PET-OMat-S+D3(BJ) (machine-learned potential) gives a sheet of BiSb3Se2Te4 in #6 (2 ML) a cleaving energy of 0.41 J m-2.
PBE+D3(BJ) gives a sheet of GeSe2 in #164 (4 ML) a cleaving energy of 0.39 J m-2.
PET-MAD-S 1.6+D3(BJ) (machine-learned potential) predicts that a sheet of Sb6SSe4Te4 in #8 (2 ML) has a cleaving energy of 0.35 J m-2.
PBE+D3(BJ) predicts that a sheet of BiSbTe3 in #11 (2 ML) has a cleaving energy of 0.45 J m-2.
PBE+D3(BJ) predicts that a sheet of TiZrSe2Te2 in #6 (1-layer slab) has a cleaving energy of 0.53 J m-2.
PET-OMAD-S+D3(BJ) (machine-learned potential) predicts that a sheet of W2MoS3Se3 in Cm (2 layers) has a cleaving energy of 0.91 J m-2.
MACE-MPA-0+D3(BJ) (machine-learned potential) gives a sheet of MoSe2 in #11 (4 ML) a cleaving energy of 0.52 J m-2.
vdW-DF-cx gives a sheet of SnSTe in #156 (4 ML) a cleaving energy of 0.42 J m-2.